CdCu2Cl4 (I-42m, No. 121) was studied in DFT-HSE06, where its computed bandgap equals 2.54 eV.

Within DFT-r2SCAN, Pt3Rh (I4/mmm, No. 139) is found to have an E_form of -0.03 eV atom⁻¹.